DFT results

gaseous IrI3⁻, doublet, anion of: iridium triiodide by ωB97X-D3(BJ) (remark: a ground state's spin is unsure) → shortest distance from the central iridium atom to a ligand iodine atom 2.521 Å, longest center-to-ligand Ir–I distance 2.549 Å, minimum bond angle θ(I–Ir–I) 96 deg, largest angle subtended at Ir by two I atoms 168 deg